DFT results

r2SCAN gives Ti4Co9Be5 (P-3m1) a net spin moment of 0.00 Bohr magnetons per atom. r2SCAN+rVV10 fit to orders predicts that rhombohedral Cu2 Mn1 Te2 (No. 166) (transition: Néel) has a Curie-Weiss temperature from energy mapping of -1954 K. r2SCAN gives tetragonal K1 Pt2 Si2 (No. 139) an atomic volume of 19.1 A^3/atom. r2SCAN+rVV10 predicts that rhombohedral Al(SeO3)Br·6H2O (No. 146) has a ΔEf of -1.23 eV atom⁻¹. rev-vdW-DF2 predicts that SiF4 (I-42m) has a crystallographic density Dx of 2.31 g/cc. Experiment gives SiF4 (cubic, I-43m) a density of 2.12 g/cm³. r2SCAN+U predicts that tetragonal Cr2 Fe1 Li1 O8 (No. 81) has a ΔEf of -1.71 eV atom⁻¹. r2SCAN predicts that trigonal In1 Mg2 Pt2 (No. 164) has a crystallographic density Dx of 9.61 g/cc, a cohesive energy Ec of 4.14 eV atom⁻¹ and a total density of states (TDOS) at EF of 0.40 per eV per atom. r2SCAN gives rhombohedral Co1 Hf3 Te6 (No. 148) a calculated VBM–CBM gap of 0.00 eV.